{"compound": "K4NaF6", "space_group": "R-3c", "method": "r2SCAN", "magnetisation [T]": 0.063, "spin polarisation at Fermi level [%]": -100}
{"compound": "F6 Fe1 Th1", "space_group": "I4/mmm, no. 139", "method": "r2SCAN+U", "magnetisation [T]": 0.29}
{"compound": "B2 Ge1 Ni1 O6", "space_group": "R3̄, no. 148", "method": "r2SCAN+U", "magnetisation [T]": 0.27}
{"compound": "Sc4AuSnC2", "space_group": "P-6m2", "method": "r2SCAN", "magnetisation [T]": 0.058, "spin polarisation at Fermi level [%]": 10}
{"compound": "Al4 Co1 Ge2 La2", "space_group": "I4/mmm, no. 139", "method": "r2SCAN", "magnetisation [T]": 0.057, "spin polarisation at Fermi level [%]": 12}
{"compound": "C2 Fe1 Ta4", "space_group": "Cmcm, no. 63", "method": "r2SCAN", "magnetisation [T]": 0.18, "spin polarisation at Fermi level [%]": 6}
{"compound": "Ba1 Nb1 Np1 O6", "space_group": "P3̄1c, no. 163", "method": "r2SCAN", "magnetisation [T]": 0.15}
{"compound": "Cs2 O12 Sc1 W3", "space_group": "R3̄m, no. 166", "method": "r2SCAN", "magnetisation [T]": 0.041, "spin polarisation at Fermi level [%]": -100}
{"compound": "Cr3 O8", "space_group": "Pnnm, no. 58", "method": "r2SCAN+U", "magnetisation [T]": 0.15}
{"compound": "Eu1 O6 Rb3 Sb2", "space_group": "P3̄m1, no. 164", "method": "r2SCAN", "magnetisation [T]": 0.28}
{"compound": "KCdPuBr6", "space_group": "P-31c", "method": "r2SCAN+U", "magnetisation [T]": 0.18}
{"compound": "Co7 Ge6 Ti4", "space_group": "Im3̄m, no. 229", "method": "r2SCAN", "magnetisation [T]": 0.050, "spin polarisation at Fermi level [%]": 88}